Simulation summary

Within PBEsol, polar orthorhombic (Pca21) HfO2 with Er on 6.25% of the cation sites and compensating vacancies on 1.56% of the O sites ((111) film at +2% biaxial strain, one quasi-random Hf30Er2O63 cell) (remark: not checked against measurements) is found to have a lattice constant a of 5.281 Å, a lattice constant b of 5.075 Å and a lattice constant c of 5.103 Å. A vacancy on the Ga sublattice (V_Ga) in monoclinic Ga2O3 (charge 0, spin 1/2, on the Ga site with 4 O at a mean 1.84 Å, about C1 symmetry, nucleus: O with 3 Ga at 1.84 to 1.92 Å, 2.56 Å from the atom with the most spin) was studied in HSE06 (remark: this charge is never the stable one), where its principal ¹⁷O hyperfine value (smallest in size) equals -2.15 MHz, its principal ¹⁷O hyperfine value (middle in size) equals -2.28 MHz, its principal ¹⁷O hyperfine value (largest in size) equals -10.4 MHz and its core-polarization part of the isotropic ¹⁷O hyperfine coupling equals 1.74 MHz. a single Ni adatom on free-standing monolayer h-BN with one B monovacancy under 2% biaxial tensile strain was studied in HSE06+rVV10 on r2SCAN+rVV10 geometries (remark: the same calculation in r2SCAN+rVV10 missed its lab check), where its binding energy (at its deepest site, against the free atom, positive if bound) equals 7.58 eV, its energy relative to the free atom (at the transition state for passing through) equals -6.84 eV, its energy relative to an adatom on the pristine sheet (at its deepest site) equals -7.25 eV and its energy relative to an adatom on the pristine sheet (at the transition state for passing through) equals -6.52 eV. Within RPBE ΔSCF on r2SCAN+rVV10 geometries, a surface Si atom (bonded to 3 Si and 4 Ti, and to C of the adsorbate; 0.1 Å above the adsorbate-free surface's top heavy atom) beside intact adsorbed hexafluoroacetylacetone (enol) on TiSi2(001) (Strukturbericht C54, clean surface) (coverage 0.64 per nm²) (remark: its lab check passed, but had no case like this; the thin slab distorts; the surface is metastable, as it has a lower form) is found to have a core-level Si 2p3/2 binding energy (from the Fermi level, calibrated to one measured line) of 99.59 eV and a core-level Si 2p3/2 binding-energy shift (relative to the substrate's own line) of 0.51 eV. Within r2SCAN-D4//ωB97X-D3(BJ), cleavage of the TiF3–NH3 bond in gas-phase TiF3(NH3) (remark: not checked against measurements) is found to have a bond dissociation energy at 0 K of 0.85 eV. gaseous Cu(CH3CH(CH3)NC(CH3)NC(CH3)CH3) was studied in ωB97M-V//ωB97X-D3(BJ), where its ground-state spin multiplicity equals 2. An O atom (bonded to 2 In and 2 Zn; 3.77 Å from the defect) at an O vacancy holding two H (charge +2; as one H on metal and a hydroxyl; the missing O was bonded to 2 In, 1 Ga and 1 Zn; nearest metals Ga at 1.8 Å, In at 2.2 Å, Zn at 2.5 Å, In at 2.5 Å and In at 3.6 Å) in amorphous In-Ga-Zn oxide (In:Ga:Zn = 2:3:1) was studied in r2SCAN (remark: not checked against measurements; a learned potential made the glass; without the cell's charged background, about 0.2 eV higher per unit of positive charge; with the core hole its sign may differ), where its initial-state O 1s binding-energy shift (relative to its element's mean in the defect-free film) equals 0.47 eV and its initial-state O 1s binding-energy shift (relative to the same atom without the defect) equals 0.14 eV. the gas-phase reaction TiCl3(OEt) → TiCl2(OEt) + Cl was studied in a collision-limit estimate on PBE0-D3(BJ) (remark: not checked against measurements), where its log10 of an upper bound on the high-pressure rate constant in s⁻¹ (200 °C) equals -25.1, its log10 of an upper bound on the high-pressure rate constant in s⁻¹ (300 °C) equals -17.7 and its log10 of an upper bound on the high-pressure rate constant in s⁻¹ (400 °C) equals -12.5.